rev-vdW-DF2 run on WCl5 adsorbed on bare TiN(100), coverage 0.86 per nm², intact finished: shortest bond from adsorbate W to surface N = 2.13 Å
rev-vdW-DF2 run on W(NtBu)2(NMe2)2 adsorbed on bare cubic TaN(100), distorted, coverage 0.65 per nm², intact (remark: the thin slab distorts; the surface is metastable, as it has a lower form; at best metastable, as a reacted form is lower in r2SCAN+rVV10; a bond of the surface opens) finished: shortest bond from adsorbate W to surface N = 1.95 Å